Calculated properties

HISS + one-dimensional multiphonon theory with HSE06 coupling run on beta-Si3N4 in P63/m, B-C pair (B_Si–C_Si), net magnetization 1 μB (q = -2), 0 μB (q = -3) (remark: the pair isn't bound at some charges; one vibration describes it poorly; from an extrapolated curve; other routes probably dominate; such values missed their lab check badly, and real capture can be far faster) finished: σp(T = 300 K) for direct multiphonon capture of a hole at a defect of charge -3 = 5e-21 cm²
DD-PBE0 on HSE06 geometries run on diamond cubic Si in Fd-3m, substitutional W (W_Si), charge -1, spin 1/2, about D2d symmetry, nucleus: Si with 3 Si at 2.35 to 2.36 Å and 1 W at 2.41 Å, 2.41 Å from the atom with the most spin, mean of 4 alike (remark: the isotropic part lacks core polarization) finished: ²⁹Si a_iso = 33.5 MHz, ²⁹Si anisotropic hyperfine parameter b (with A∥ = a + 2b) = 0.52 MHz
r2SCAN ΔSCF on r2SCAN+rVV10 geometries run on hydroxylated hexagonal La2O3(0001) (10.0 OH/nm²), Hf atom (in C9H24HfN3; bonded to 3 N, and to 2 O of the surface) of the adsorbed product of the step O-H* + Hf(NEtMe)4 → O-Hf(NEtMe)3* + HNEtMe, adsorbed at a surface density of 0.83 × 10¹⁴ per cm² (remark: not checked against measurements; one of several forms of this termination; the surface is metastable, as it has a lower form; the product may have lower forms; a little less sure, as it converged slowly; less sure for a transition metal in a compound) finished: Hf 4f7/2 core-level shift with respect to Hf bound to 4 N in gas-phase TEMAH = -1.33 eV, final-state effect on the Hf 4f7/2 core-level binding-energy shift relative to Hf bonded to 4 N in gas-phase tetrakis(ethylmethylamido)hafnium (TEMAH) = -0.71 eV
LAK on r2SCAN geometries run on low-density a-InGaZnO4 (ρ = 5.24 g/cm³), O atom (neighbours Zn at 1.90 Å (which has 4 O), In at 2.04 Å (4 O), In at 2.15 Å (5 O); 2.36 Å from the defect) at an O vacancy with one H 4.1 Å away (charge 0; as H on metal; the missing O was bonded to 2 In and 1 Zn; the metals nearest to the vacant site are In at 1.8 Å, In at 1.9 Å, Zn at 2.2 Å, Zn at 2.5 Å and In at 3.5 Å) (remark: not checked against measurements; a learned potential made the glass; this form is never the stable one in HSE06) finished: ¹⁷O isotropic hyperfine coupling constant = -43.5 MHz, ¹⁷O HFC tensor principal value of least magnitude = -28.4 MHz, ¹⁷O hyperfine tensor eigenvalue of second-largest magnitude = -28.6 MHz, oxygen-17 principal hyperfine parameter A of largest magnitude = -73.5 MHz
rev-vdW-DF2 run on reaction NiCp2(g) + H2(g) → Ni(s) + 2 CpH(g) (remark: this method missed its lab check, putting depositions too far uphill) finished: electronic reaction energy ΔEr = -0.91 eV, ΔG_rxn (200 °C, each gas at 1 bar) = -0.89 eV, ΔG_rxn (300 °C, each gas at 1 bar) = -0.92 eV, ΔG_rxn (400 °C, each gas at 1 bar) = -0.94 eV
DFT-HSE06 run on 4H-SiC, Si-site Al paired with Si-site vanadium, 4H polytype, charge -1, spin 1/2, on the hexagonal site of Si and the quasi-cubic site of Si, about Cs symmetry, nucleus: Al with 4 C at 1.97 to 2.00 Å, part of the defect, 3.09 Å from the atom with the most spin finished: aluminum-27 nuclear quadrupole coupling eQV_zz/h = 2.95 MHz, η = 0.16, net unpaired spin inside the atomic Voronoi polyhedron = -0.003 electrons, p-orbital spin population in the atom's PAW sphere = -0.002 electrons, d contribution to the site's PAW-sphere spin magnetisation = -0.001 electrons
CCSD(T)//ωB97X-D3(BJ) run on homogeneous gas-phase protolytic reaction between TaBr5 and PH3 producing Ta(PH2)Br4 and HBr (remark: the same calculation in ωB97M-V missed its lab check on activation energies; its basis overbinds saddles with such heavy atoms, so the barrier is probably too low) finished: H(TS) − H(separated reactants) at 298 K on the singlet (S = 0) surface = 80.7 kJ mol⁻¹
DFT-r2SCAN run on Ge in Fd-3m, ordered alloy formed by replacing 1 out of every 16 Ge atoms with Ga, charge-neutral Ge15Ga cell with F-43m symmetry, sheared on the (111) plane in the [11-2] direction, remaining stresses relaxed to zero finished: relative change in shear-plane spacing at 21% shear strain = 0.0 %, relative change in shear-plane spacing at 24.5% shear strain = 0.0 %, relative change in shear-plane spacing at 28% shear strain = -0.1 %, relative change in shear-plane spacing at 31.5% shear strain = -0.3 %, relative change in shear-plane spacing at 35% shear strain = -0.3 %
harmonic transition-state theory on rev-vdW-DF2 run on the reaction Pt(CH3)3(Cp)* → Pt(CH3)2(Cp)* + CH3* on Si-terminated PtSi(011) (axes b < a < c) precovered with 17.7 Pt per nm², 1.58 nm² cell (remark: this method missed its lab check on clean surfaces' barriers; the barrier may be far too high, as the path may not begin at the reactant's lowest pose; may be too fast, as any rise to the separated fragments isn't counted) finished: log10 of the reactive sticking probability at 300 °C = 0.0
DFT-PBEsol run on α-cristobalite SiO2(101) with 4.9 single silanols per nm², band of the rock of CH3 bonded to Si (mixed with the antisymmetric Si-C stretch of CH3 bonded to Si; the 2nd highest in wavenumber of 3 such; 2 modes per cell) at the reacting site before the step O-SiMe3* + SiH(NMe2)3 → O-SiH(NMe2)2* + SiMe3(NMe2) (earlier: SiMe3(NMe2) binds at O-H and loses NMe2 as HNMe2), 1.6 nm² cell (remark: such values missed their lab check in r2SCAN+rVV10) finished: intensity-weighted band centre (harmonic) = 739 cm-1
transition-state theory with Eckart tunneling on ωB97M-V//ωB97X-D3(BJ) run on gas-phase ligand exchange between BBr3 and Al(C2H5)3 to form BBr2CH2CH3 and Al(C2H5)2Br (remark: not checked against measurements; overstated, as the saddle lies below the reactants) finished: log10 per-collision reaction probability (HPL, 100 °C) = -6.1, log10 per-collision reaction probability (HPL, 200 °C) = -6.2, log10 per-collision reaction probability (HPL, 300 °C) = -6.2, log10 per-collision reaction probability (HPL, 400 °C) = -6.1
rev-vdW-DF2//r2SCAN+rVV10 run on Cl-covered monoclinic HfO2(-111), 9.2 Cl atoms/nm², reaction Hf(SCH3)4* → Hf vacancy + Hf(SCH3)4(g) at a top Hf atom (originally bonded to 4 O and 3 Cl), 1.31 nm² surface cell (remark: not checked against measurements; includes the strain of a crowded layer; may include a rearrangement of the surface) finished: energy change on desorption of the etch product = 2.50 eV
harmonic transition-state theory on r2SCAN+rVV10//rev-vdW-DF2 run on reaction MoCp(CO)2(NO)* → Mo(CO)2(NO)* + (Cp)* on Mo(110) precovered with 9.1 NH per nm², surface cell area 1.75 nm² (remark: the same calculation in rev-vdW-DF2 missed its lab check on clean surfaces' barriers; the layer has a lower arrangement that the search missed; the layer rearranges into a higher form than its reference, and a lower one may exist; a lower path may have been missed; DFT didn't follow the whole path; may be too fast, as any rise to the separated fragments isn't counted) finished: log10 of the rate constant of the forward reaction in s⁻¹ at 200 °C = -32.5, log10 of the rate constant of the forward reaction in s⁻¹ at 300 °C = -24.1, log10 of the rate constant of the forward reaction in s⁻¹ at 400 °C = -18.2, log10 of the reactive sticking probability at 300 °C, assuming no blocking by the layer = 0.0
ωB97X-D3(BJ) run on gaseous SbCl2(NiPr2)⁻, doublet, anion of: dichloro(diisopropylamido)antimony finished: net atomic charge of antimony in the Hirshfeld scheme = 0.29 e, Hirshfeld charge on each Cl atom = -0.46 e, Hirshfeld charge on the diisopropylamido ligand = -0.36 e, Hirshfeld atomic spin population of antimony = 0.77, Hirshfeld spin density on each chlorine atom = 0.04, NiPr2 ligand Hirshfeld spin population = 0.14
BEEF-vdW on rescaled rev-vdW-DF2 geometries run on Br in place of one Ru atom 4.2 Å below the Al/Ru-terminated RuAl(110) surface (remark: the same calculation in rev-vdW-DF2 missed its lab check on pure metals) finished: substitution energy of Br for Ru (Br referenced to gas-phase HBr minus ½ H2, Ru to solid Ru) = 3.79 eV
DFT-r2SCAN run on monoclinic ZrO2, Cl-Sc pair (Cl_O–Sc_Zr), ground-state structure at each charge state q (remark: one charge would lose its carrier to a band; not checked against measurements) finished: (-1/0) thermodynamic transition level above the valence band edge = 4.18 eV, shift per unit pressure of the (0/-1) defect level measured from the valence band edge, ET − EV = 17 meV/GPa, d[EC − ε(0/-1)]/dP = -16 meV/GPa